Cu₂MgSiSTe₃ (Cm); HSE; average electron effective mass 0.20 m₀
CdIn2S2Se2 (C2); BLYP+D3(BJ); hole effective mass (harmonic mean over directions) 0.261 m₀
In₃Sc₂YTeS₅ (Cm); GGA-PBEsol (remark: doubtful); mean high-frequency relative permittivity 11.38; directionally averaged long-wavelength refractive index 3.373
Ni₅TiSb (P4/mmm); SG4; mean atomic volume 13.1 Å3/atom